Simulation summary

r2SCAN+rVV10 run on Cu4HfTe4 (I-42m), at 600 K finished: phonon thermal conductivity = 1.7 W/m-K, lattice thermal conductivity κl in the absence of isotopic disorder = 1.7 W/m-K, lattice thermal conductivity κL for 100 nm grains = 1.2 W/m-K, lattice thermal diffusivity = 0.99 mm²/s, volumetric heat capacity at constant volume = 1.70 MJ/(m³ K), Cv-weighted anharmonic phonon linewidth as % of frequency = 7.8
DFT (r2SCAN) run on Mg2SeS (I-42d), T = 300 K finished: phonon thermal conductivity = 14 W/m-K, lattice thermal conductivity κl in the absence of isotopic disorder = 15 W/m-K, lattice thermal conductivity κL for 100 nm grains = 6.9 W/m-K, lattice thermal diffusivity = 9.3 mm²/s, volumetric heat capacity at constant volume = 1.52 MJ/(m³ K), Cv-weighted anharmonic phonon linewidth as % of frequency = 0.71
DFT (r2SCAN) run on SrTeO3 (P21/c), at 300 K finished: κ_lat (a axis) = 1.6 W/m-K, b-axis lattice thermal conductivity = 2.2 W/m-K, phonon thermal conductivity parallel to c = 2.1 W/m-K
DFT (r2SCAN) run on Na2SnO3 (C2/c), at 600 K finished: κ_lat (a axis) = 3.1 W/m-K, b-axis lattice thermal conductivity = 3.4 W/m-K, phonon thermal conductivity parallel to c = 2.0 W/m-K
DFT (r2SCAN) run on LaBiO4 (C2/c), T = 300 K finished: κ_lat (a axis) = 5.4 W/m-K, b-axis lattice thermal conductivity = 3.7 W/m-K, phonon thermal conductivity parallel to c = 4.8 W/m-K
r2SCAN+rVV10 run on Ba4Se3S (R-3m), T = 300 K finished: κ_lat (a axis) = 5.7 W/m-K, b-axis lattice thermal conductivity = 5.7 W/m-K, phonon thermal conductivity parallel to c = 5.6 W/m-K
DFT (r2SCAN) run on Y3MnAlS7 (P6_3), T = 600 K finished: κ_lat (a axis) = 0.94 W/m-K, b-axis lattice thermal conductivity = 0.94 W/m-K, phonon thermal conductivity parallel to c = 1.3 W/m-K
r2SCAN+rVV10 run on EuPSe3 (P2_1/c), T = 600 K finished: κ_lat (a axis) = 0.59 W/m-K, b-axis lattice thermal conductivity = 0.63 W/m-K, phonon thermal conductivity parallel to c = 0.72 W/m-K
DFT (r2SCAN) run on CaZrN2 (R-3m), T = 600 K finished: κ_lat (a axis) = 6.9 W/m-K, b-axis lattice thermal conductivity = 6.9 W/m-K, phonon thermal conductivity parallel to c = 4.1 W/m-K
DFT (r2SCAN) run on hexagonal Cs2NaGaF6, T = 300 K finished: phonon thermal conductivity = 1.2 W/m-K, lattice thermal conductivity κl in the absence of isotopic disorder = 1.2 W/m-K, lattice thermal conductivity κL for 100 nm grains = 0.99 W/m-K, lattice thermal diffusivity = 0.54 mm²/s, volumetric heat capacity at constant volume = 2.18 MJ/(m³ K), Cv-weighted anharmonic phonon linewidth as % of frequency = 5.4
r2SCAN+U run on MgFe2SnO6 (R3), at 600 K finished: phonon thermal conductivity = 4.8 W/m-K, lattice thermal conductivity κl in the absence of isotopic disorder = 4.9 W/m-K, lattice thermal conductivity κL for 100 nm grains = 3.5 W/m-K, lattice thermal diffusivity = 1.3 mm²/s, volumetric heat capacity at constant volume = 3.58 MJ/(m³ K), Cv-weighted anharmonic phonon linewidth as % of frequency = 3.5
r2SCAN+U run on BiNiIn2O6 (R3), T = 300 K (remark: metallic, and in good metals electrons carry most of the heat; the lattice part leaves out scattering by electrons, so may be too high) finished: phonon thermal conductivity = 4.1 W/m-K, lattice thermal conductivity κl in the absence of isotopic disorder = 4.1 W/m-K, lattice thermal conductivity κL for 100 nm grains = 2.4 W/m-K, lattice thermal diffusivity = 1.5 mm²/s, volumetric heat capacity at constant volume = 2.71 MJ/(m³ K), Cv-weighted anharmonic phonon linewidth as % of frequency = 4.2
DFT (r2SCAN) run on Co5B16 (Pmma), T = 300 K (remark: metallic, and in good metals electrons carry most of the heat; the lattice part leaves out scattering by electrons, so may be too high) finished: κ_lat (a axis) = 11 W/m-K, b-axis lattice thermal conductivity = 19 W/m-K, phonon thermal conductivity parallel to c = 15 W/m-K
r2SCAN+rVV10 run on In3GaSb4 (P-43m), T = 300 K finished: phonon thermal conductivity = 12 W/m-K, lattice thermal conductivity κl in the absence of isotopic disorder = 12 W/m-K, lattice thermal conductivity κL for 100 nm grains = 4.8 W/m-K, lattice thermal diffusivity = 9.7 mm²/s, volumetric heat capacity at constant volume = 1.21 MJ/(m³ K), Cv-weighted anharmonic phonon linewidth as % of frequency = 0.83
r2SCAN+U run on farringtonite-type cobalt orthophosphate, T = 300 K finished: phonon thermal conductivity = 3.8 W/m-K, lattice thermal conductivity κl in the absence of isotopic disorder = 3.8 W/m-K, lattice thermal conductivity κL for 100 nm grains = 3.0 W/m-K, lattice thermal diffusivity = 1.7 mm²/s, volumetric heat capacity at constant volume = 2.28 MJ/(m³ K), Cv-weighted anharmonic phonon linewidth as % of frequency = 2.2
DFT (r2SCAN) run on Cu2ZnTiS4 (I-42m), T = 300 K finished: κ_lat (a axis) = 6.6 W/m-K, b-axis lattice thermal conductivity = 6.6 W/m-K, phonon thermal conductivity parallel to c = 5.5 W/m-K
DFT (r2SCAN) run on SrInF5 (C2/c), T = 300 K finished: κ_lat (a axis) = 2.5 W/m-K, b-axis lattice thermal conductivity = 1.8 W/m-K, phonon thermal conductivity parallel to c = 2.5 W/m-K
r2SCAN+U run on delafossite CuCoO2, T = 300 K finished: phonon thermal conductivity = 120 W/m-K, lattice thermal conductivity κl in the absence of isotopic disorder = 120 W/m-K, lattice thermal conductivity κL for 100 nm grains = 46 W/m-K, lattice thermal diffusivity = 40 mm²/s, volumetric heat capacity at constant volume = 2.99 MJ/(m³ K), Cv-weighted anharmonic phonon linewidth as % of frequency = 1.1
r2SCAN+rVV10 run on AlSbSe4 (C2/m), T = 300 K (remark: metallic, and in good metals electrons carry most of the heat; the lattice part leaves out scattering by electrons, so may be too high) finished: phonon thermal conductivity = 6.5 W/m-K, lattice thermal conductivity κl in the absence of isotopic disorder = 6.6 W/m-K, lattice thermal conductivity κL for 100 nm grains = 4.1 W/m-K, lattice thermal diffusivity = 4.1 mm²/s, volumetric heat capacity at constant volume = 1.60 MJ/(m³ K), Cv-weighted anharmonic phonon linewidth as % of frequency = 2.1
r2SCAN+rVV10 run on AgAlSe2 (P42/m), at 300 K finished: κ_lat (a axis) = 1.0 W/m-K, b-axis lattice thermal conductivity = 1.0 W/m-K, phonon thermal conductivity parallel to c = 3.8 W/m-K
DFT (r2SCAN) run on Ba3Ga2Ge4O14 (P321), T = 600 K finished: phonon thermal conductivity = 2.2 W/m-K, lattice thermal conductivity κl in the absence of isotopic disorder = 2.3 W/m-K, lattice thermal conductivity κL for 100 nm grains = 1.8 W/m-K, lattice thermal diffusivity = 0.82 mm²/s, volumetric heat capacity at constant volume = 2.72 MJ/(m³ K), Cv-weighted anharmonic phonon linewidth as % of frequency = 4.1
r2SCAN+rVV10 run on BaErCuSe3 (Cmcm), T = 600 K finished: phonon thermal conductivity = 1.2 W/m-K, lattice thermal conductivity κl in the absence of isotopic disorder = 1.2 W/m-K, lattice thermal conductivity κL for 100 nm grains = 0.97 W/m-K, lattice thermal diffusivity = 0.71 mm²/s, volumetric heat capacity at constant volume = 1.64 MJ/(m³ K), Cv-weighted anharmonic phonon linewidth as % of frequency = 5.2
DFT (r2SCAN) run on CaAsP2 (P-1), T = 600 K finished: κ_lat (a axis) = 2.4 W/m-K, b-axis lattice thermal conductivity = 1.5 W/m-K, phonon thermal conductivity parallel to c = 2.2 W/m-K
DFT (r2SCAN) run on yttrium oxyorthogermanate (Y2GeO5) (C2/c), T = 600 K finished: phonon thermal conductivity = 2.0 W/m-K, lattice thermal conductivity κl in the absence of isotopic disorder = 2.0 W/m-K, lattice thermal conductivity κL for 100 nm grains = 1.8 W/m-K, lattice thermal diffusivity = 0.72 mm²/s, volumetric heat capacity at constant volume = 2.71 MJ/(m³ K), Cv-weighted anharmonic phonon linewidth as % of frequency = 4.8